r²SCAN+rVV10 gives SiMe2(NMe2)2 adsorbed on bare monoclinic ZrO2(-111) (molecularly adsorbed at 0.75 per nm²) a deformation energy of the surface of 0.31 eV, a deformation energy of the adsorbate of 0.75 eV, an interaction energy of the deformed adsorbate and surface of -2.89 eV and a nonlocal dispersion term of the adsorption energy of -0.77 eV.
r²SCAN+rVV10 predicts that a 5-atom Ni cluster on monolayer h-BN (lowest form found, unreacted with the surface) (remark: this method missed its lab check) has a binding energy per atom against isolated adatoms (positive if bound) of 1.90 eV, an energy to detach one atom as an isolated adatom of 2.55 eV, an energy per atom relative to the bulk metal of 2.30 eV, a binding energy per atom against free atoms (positive if bound) of 2.55 eV and an energy to split into adsorbed clusters of 3 and 2 atoms of 3.01 eV.
r²SCAN ΔSCF on HSE06 geometries gives an Al atom (bonded to 4 O at 1.86 to 2.05 Å; 1.7 Å from the defect's centre; 4.1 Å into the amorphous Al2O3 from the interface at the Ga face (0001) of GaN) at an O vacancy (charge 0; 3.6 Å into the amorphous Al2O3 from the interface at the Ga face (0001) of GaN) in a stack of Al$_{2}$O$_{3}$ film on the GaN(0001) substrate (remark: atoms' shifts narrowly missed their lab check; one small model of the interface; the glass has partly ordered; the frozen core made Al's shifts 12% off in test molecules) a core-level Al 2p binding-energy shift (relative to the mean line inside the amorphous Al2O3 without the defect) of -0.99 eV.
RPBE gives ruthenium cluster (n = 3) on a bare TiN(100) substrate (lowest-energy geometry found, no chemical reaction with the support) (remark: the same calculation in r2SCAN+rVV10 missed its lab check) a binding energy per atom against isolated adatoms (positive if bound) of 0.70 eV, an energy to detach one atom as an isolated adatom of 1.18 eV, an energy per atom relative to the bulk metal of 2.13 eV and a binding energy per atom against free atoms (positive if bound) of 3.85 eV.
DFT (r2SCAN) gives Mg-doped wurtzite ZnS with Mg on 8.33% of cation sites (no applied stress, one SQS realization with cell contents Zn$_{44}$Mg$_{4}$S$_{48}$, uniformly poled (one domain)) (remark: not checked against measurements) a piezoelectric constant d33 of 2.3 pm/V, a piezoelectric constant d31 of -1.5 pm/V, a piezoelectric constant d15 of -4.2 pm/V and a piezoelectric constant d33,f of a clamped film (along c) of 1.44 pm/V.
DFT (r2SCAN) gives Si-site Sb at the (113) twin boundary in the C54 phase of TiSi$_{2}$ (Si-site substitution at a distance of 3.5 Å from the boundary plane, 0.72 nm² per solute atom, lattice parameters ordered a < b < c) (remark: not checked against measurements) a segregation energy from a substitutional site in bulk TiSi2 (negative if bound) of 0.04 eV.
hybrid DFT (HSE06) predicts that interstitial O in amorphous In-Zn oxide (In:Zn = 1:5) (at a site where it rests at charge 0 as a peroxide ion, with O bonded to In at 2.13 Å, In at 2.44 Å, and O bonded to Zn at 1.97 Å, Zn at 2.07 Å, In at 2.22 Å) (remark: a learned potential made the glass; not checked against measurements, and a related check on crystals missed; one site in one model) has a transition level above valence band (0/-2) of 1.21 eV.
DFT (r2SCAN) gives an O atom (of a hydroxyl; neighbours Zn at 2.03 Å (which has 3 O), In at 2.18 Å (5 O), In at 2.36 Å (6 O); H at 1.002 Å; 1.0 Å from the defect) at interstitial H (charge -1; as a hydroxyl; nearest metals Zn at 2.4 Å, In at 2.6 Å, Zn at 2.6 Å, In at 2.7 Å and Zn at 2.9 Å) in amorphous In-Ga-Zn-O (In:Ga:Zn = 5:1:3) (remark: such values missed their lab check; a learned potential made the glass; it may ionize in a larger cell; metals trap two of the electrons, and in HSE06 such forms are almost never as stable as charge +1; includes a lasting rearrangement of the glass) a quadrupole coupling C_Q of ¹⁷O of -3.96 MHz and a field-gradient asymmetry η of 0.48.
ωB97M-V//PBE0-D3(BJ) gives the gas-phase reaction SiH2(AsH3) → SiH2 + AsH3 (remark: not checked against measurements; a species has a lower, rearranged form) a bond dissociation enthalpy at 298 K of 74.3 kJ/mol, a Gibbs energy of reaction at 298 K and 1 bar of 35 kJ/mol, a Gibbs energy of reaction at 500 K and 1 bar of 8 kJ/mol and a Gibbs energy of reaction at 700 K and 1 bar of -17 kJ/mol.
r²SCAN+rVV10//rev-vdW-DF2 gives *SiHCl$_{3}$ → *SiCl$_{3}$ + *H over Rh(211) (remark: the same calculation in rev-vdW-DF2 missed its lab check; it probably has a faster way to split; the slab's lower magnetic state isn't used; further bonds break past the saddle) an activation barrier from the adsorbed reactant of 0.09 eV and an energy of the transition state relative to the gas-phase reactant of -1.06 eV.
r²SCAN+rVV10 gives Sn(NMe2)4 adsorbed on Si(100)-(2×1), with one Cl on each dimer atom (coverage 0.85 per nm², reacted: split into SnC4H12N2Cl2 (with Cl2 from the surface, unbound) and 2 × C2H6N (on Si), 2 Sn-N bonds opened) (remark: not checked against measurements; other products may be lower) a reactive adsorption energy from the gas (negative if exothermic) of -0.74 eV.
r²SCAN+rVV10//rev-vdW-DF2 gives the reaction Ni(dmap)2* + H* → Ni(dmap)* + Hdmap* on Ni/Si-terminated NiSi(111) (Hdmap: 1-dimethylamino-2-propanol, dmap: 1-dimethylamino-2-propoxide) (remark: the same calculation in rev-vdW-DF2 missed its lab check; the saddle is only one stage's, and another may be higher; DFT didn't follow the whole path) an activation barrier from the separately adsorbed reactants of 1.46 eV.
DFT (LDA) predicts that Sc-doped wurtzite GaN with Sc on 41.7% of cation sites (single-domain (0001) epitaxial film, +1% biaxial strain, alloy modeled by one Ga$_{28}$Sc$_{20}$N$_{48}$ SQS) (remark: not checked against measurements) has an elastic constant C11 of 272 GPa, an elastic constant C12 of 146 GPa, an elastic constant C13 of 132 GPa, an elastic constant C33 of 168 GPa and an elastic constant C44 of 81 GPa.
RPBE//r²SCAN+rVV10 predicts that the etch step (*CH2)2(*O)SiF + HF(g) + H2O(g) → (*CH2)(*O)SiF2 + *CH3 + H2O(g) (HF breaking the Si-C back bond, with H2O as the proton's relay; CH2 in place of two of the site's O neighbours) on silanol-terminated alpha-cristobalite SiO$_{2}$ (101) surface, 4.9 OH nm⁻², all single silanols (1.63 nm² supercell) (remark: r2SCAN+rVV10 missed its lab check on barriers) has an activation barrier (from the adsorbed state) of 2.55 eV, a transition-state energy (relative to the separated reactants) of 1.77 eV and a reverse barrier (from the adsorbed products) of 2.25 eV.
CCSD(T)//PBE0-D3(BJ) gives the gas-phase reaction Ga(NEtMe)3 + H2S → Ga(NEtMe)2(SH) + HNEtMe (remark: not checked against measurements) a reaction enthalpy at 298 K of -58.1 kJ/mol.
HSE06 + one-dimensional multiphonon theory gives Ag substituting for Hf in monoclinic HfO$_{2}$ (spin magnetic moments of 1 and 0 μB in charge states 0 and -1, respectively) (remark: one charge is never the lowest (negative U); the host also self-traps holes; from an extrapolated curve; other routes probably dominate; such values missed their lab check badly, and real capture can be far faster) a direct multiphonon capture cross-section at 300 K (hole capture at charge -1) of 9.4e-15 cm², a direct multiphonon capture cross-section at 150 K (hole capture at charge -1) of 2.2e-14 cm², a direct multiphonon capture cross-section at 450 K (hole capture at charge -1) of 5.5e-15 cm², a direct multiphonon capture coefficient at 300 K (hole capture at charge -1) of 6.2e-08 cm³/s and an activation energy of the capture cross-section near 300 K (hole capture at charge -1) of -0.03 eV.
DFT (r2SCAN) predicts that interstitial F in 4H-SiC (space group P63mc) has a distance from the F atom to its nearest neighbour, C (charge +1) of 1.47 Å.
DFT (r2SCAN) predicts that a free-standing 0.61 nm thick (111) film of CoSi$_{2}$ (space group Fm$\bar{3}$m) (atomic layers: 6, termination: Si on Co (both surfaces), as-cut outer layer spacing: 0.77 Å, adsorbate: F (ordered, top surface), coverage: 8.2 atoms/nm², temperature: 300 K, current direction: [1$\bar{2}$1]) (remark: not checked against measurements) has a ballistic conductance per width of 4.06 G₀/nm, a ballistic conductance per cross-sectional area of 0.512 ×10¹⁵ S/m², a ratio to the bulk's ballistic conductance per area of 0.631, a ratio to the bulk's conductivity (at the same constant relaxation time) of 0.634 and a ratio to the clean film's ballistic conductance (along the same crystal direction) of 0.494.
r²SCAN+rVV10 predicts that Co4 cluster on Al(111) (lowest-energy geometry found, no chemical reaction with the support) (remark: this method missed its lab check; a larger cell may hold a lower, longer shape; rests on an intact structure that is metastable against reacting with the surface) has a binding energy per atom against isolated adatoms (positive if bound) of 0.68 eV, an energy to detach one atom as an isolated adatom of 0.97 eV, a binding energy per atom against free atoms (positive if bound) of 3.84 eV and an energy to split into adsorbed clusters of 2 and 2 atoms of 1.42 eV.
BEEF-vdW + harmonic transition-state theory on rescaled rev-vdW-DF2 geometries and vibrations predicts that near-surface H diffusion into the Al-terminated Al$_{3}$Ti(110) slab (1.4 hydrogen atoms nm⁻², shallow (≤ 2.15 Å) to deeper (2.15–4.3 Å) subsurface site, each the most stable in its range, no quantum tunneling) (remark: not checked against measurements) has a log10 of the rate constant in s⁻¹ (200 °C) of 10.9, a log10 of the rate constant in s⁻¹ (300 °C) of 11.3 and a log10 of the rate constant in s⁻¹ (400 °C) of 11.6.
HSE06 on r²SCAN geometries predicts that an O vacancy (charge +1; the missing O was bonded to 1 In and 2 Zn; nearest metals In at 1.9 Å, Zn at 2.4 Å, Zn at 2.7 Å, Ga at 3.2 Å and Ga at 3.4 Å) in InGaZnO$_{4}$ (amorphous, low density, 4.75 g/cm³) (remark: not checked against measurements; a learned potential made the glass; this form is never the stable one in HSE06) has a standard deviation of the whole ESR pattern from In, Ga and H hyperfine splittings of 509.9 mT, a standard deviation of the whole ESR pattern from In, Ga and H hyperfine splittings (without the nucleus that adds most) of 24.1 mT and a participation ratio of the spin (as a share of a cell of about 170 atoms) of 0.023.
RPBE//rev-vdW-DF2 gives SiOCH$_{3}$* → CH$_{3}$O* + Si* on the (10$\bar{1}$2) face of NbSi$_{2}$ terminated by Si (remark: not checked against measurements) a reaction energy (each species adsorbed separately) of 0.11 eV.
r²SCAN molecular dynamics predicts that the recoil ejection of Cl from the surface of copper (111) (clean starting surface, added chlorine coverage 6.1 nm⁻²) (outward normal impulse on an outermost chlorine atom bound to the surface via 3 copper neighbors, 0.66 nm² simulation cell at 0 K) (remark: this method missed its lab check on differences between elements' cohesive energies; from the kinematics of one elastic head-on hit from behind, so not a sputtering threshold) has a minimum He ion energy to give the threshold recoil of 10.0 eV, a minimum Ne ion energy to give the threshold recoil of 3.94 eV, a minimum Ar ion energy to give the threshold recoil of 3.66 eV, a minimum Kr ion energy to give the threshold recoil of 4.36 eV, a minimum Xe ion energy to give the threshold recoil of 5.44 eV and a minimum electron energy to give the threshold recoil of 55.8 keV.
LAK on r²SCAN geometries gives Al-doped Si$_{3}$Ge (P-4m2, 1.04% of Si sites substituted, 3.8×10²⁰ cm⁻³) (ordered alloy, periodic array of neutral dopants, site beside 2 Si and 2 Ge, at the undoped r2SCAN lattice, site symmetry mm2, no spin-orbit coupling) (remark: the same calculation in HSE06 missed its lab check; another form is close in energy, and other methods may prefer it) a calculated change in the band gap on doping (between the host-like band edges) of -0.052 eV.
DFT (r2SCAN) predicts that Pt substituting for Al in alpha-Al$_{2}$O$_{3}$ (space group R$\bar{3}$c) (charge -3, atom: Pt with 3 O at 1.96 to 2.37 Å and 1 Al at 2.42 Å, part of the defect) has a Bader charge of Pt (ground state) of -0.25 e.
HSE06 on r²SCAN geometries predicts that an In atom (neighbours O at 2.04, 2.07, 2.13 and 2.15 Å; nearest metal Zn at 3.14 Å; 2.51 Å from the defect) at an O vacancy holding one H (charge 0; as H on metal; the missing O was bonded to 1 In and 2 Ga; nearest metals In at 1.9 Å, Zn at 2.0 Å, In at 2.4 Å, In at 2.5 Å and Ga at 3.4 Å) in amorphous In-Ga-Zn-O (In:Ga:Zn = 4:1:1) (remark: not checked against measurements; a learned potential made the glass; the structure isn't a minimum in HSE06; this method's Ga and In couplings were 30 to 70% too small in two measured radicals; the isotropic part lacks core polarization; this form is never the stable one in HSE06) has an isotropic ¹¹⁵In hyperfine coupling of -38.0 MHz, a principal ¹¹⁵In hyperfine value (smallest in size) of -25.5 MHz, a principal ¹¹⁵In hyperfine value (middle in size) of -43.0 MHz and a principal ¹¹⁵In hyperfine value (largest in size) of -45.6 MHz.
r²SCAN on r²SCAN+rVV10 geometries predicts that an N atom (bonded to H and 2 Si, and to Ta of the surface) of intact adsorbed SiMe3(NHSiMe3) on clean c-TaN(100) with a distorted structure (adsorption density 0.65 nm⁻²) (remark: the thin slab distorts; the surface is metastable, as it has a lower form; at best metastable, as a reacted form is lower) has a Bader charge of N (ground state) of -1.94 e.
ωB97M-V/SMD//B3LYP-D4 gives Si–H bond cleavage in the silicon cluster model SiH(SiH$_{3}$)$_{2}$-H by NH$_{2}$O⁻ in aqueous solution (associative attack at 1 molar etchant, with 3 more water molecules included explicitly) (remark: this method missed its lab check) a Gibbs energy of the reactant complex relative to the separated reactants (25 °C) of 20.9 kJ/mol, a Gibbs energy of the first transition state relative to the separated reactants (Si-O forms, 25 °C) of 22.7 kJ/mol, a Gibbs energy of the intermediate relative to the separated reactants (adduct, 25 °C) of 8.0 kJ/mol, a Gibbs energy of the second transition state relative to the separated reactants (Si-H breaks and H transfer, 25 °C) of 71.0 kJ/mol and a Gibbs energy of the product complex relative to the separated reactants (25 °C) of -48.3 kJ/mol.
harmonic transition-state theory on optB88-vdW//rev-vdW-DF2 predicts that *CH$_{3}$CHC(C)O → *CH$_{2}$CHC(C)O + *H over Ru(10$\bar{1}$5) (remark: the same calculation in rev-vdW-DF2 missed its lab check on barriers) has a log10 of the forward rate constant in s⁻¹ (200 °C) of 8.3, a log10 of the forward rate constant in s⁻¹ (300 °C) of 9.1, a log10 of the forward rate constant in s⁻¹ (400 °C) of 9.6 and a log10 of the backward rate constant in s⁻¹ (300 °C, per site at unit coverages) of 6.5.
rev-vdW-DF2 predicts that TiO (space group P$\bar{6}$2m) (remark: not checked against measurements) has a harmonic free energy of formation at 200 °C (from solid Ti and O2 gas at 1 bar) of -2.491 eV/atom, a harmonic free energy of formation at 300 °C (from solid Ti and O2 gas at 1 bar) of -2.438 eV/atom and a harmonic free energy of formation at 400 °C (from solid Ti and O2 gas at 1 bar) of -2.386 eV/atom.
a collision-limit estimate on CCSD(T)//PBE0-D3(BJ) gives the gas-phase reaction [Cu(Me-amd)]2 → 2 Cu(Me-amd) (Me-amd: N,N'-dimethylacetamidinato) (remark: not checked against measurements) a log10 of an upper bound on the high-pressure rate constant in s⁻¹ (200 °C) of -26.9, a log10 of an upper bound on the high-pressure rate constant in s⁻¹ (300 °C) of -18.5 and a log10 of an upper bound on the high-pressure rate constant in s⁻¹ (400 °C) of -12.6.
r²SCAN ΔSCF gives an O atom (neighbours In at 2.07 Å (which has 5 O), In at 2.17 Å (6 O), In at 2.24 Å (6 O); 2.66 Å from the defect) at an O vacancy (charge +2; the missing O was bonded to 4 In; nearest metals In at 2.1 Å, In at 2.2 Å, In at 2.3 Å, In at 2.7 Å and In at 3.5 Å) in amorphous In2O3 (remark: not checked against measurements; a learned potential made the glass; the structure isn't a minimum in HSE06; includes a lasting rearrangement of the glass; without the cell's charged background, about 0.2 eV higher per unit of positive charge) a core-level O 1s binding-energy shift (relative to its element's mean in the defect-free film) of 0.12 eV.